First-principles data

Q: What does r²SCAN give for FeCo3Al2 in P4/mmm?
A: The −ΔE for reaction with Mg(s) is 0.00 eV per Mg atom and the first-stage gravimetric Mg uptake capacity is 0.0 %.

Q: What does r²SCAN give for Zr2GeTe in P63/mmc?
A: The −ΔE for reaction with Mg(s) is 0.58 eV per Mg atom and the first-stage gravimetric Mg uptake capacity is 4.2 %.

Q: What does r²SCAN give for Pu6In2C in Fm-3m?
A: The −ΔE for reaction with Mg(s) is 0.00 eV per Mg atom and the first-stage gravimetric Mg uptake capacity is 0.0 %.

Task: estimate the r²SCAN result for PuGaSb2 in C2221 (remark: the crystal is unstable).
Answer: −ΔE for reaction with Mg(s) 0.69 eV per Mg atom